DFT results

* suredaite (SnPbS$_3$): r2SCAN+rVV10 E$_{form}$ -0.60 eV per atom
* BiLaRa$_2$O$_6$ in R3: r2SCAN E$_{form}$ -2.40 eV per atom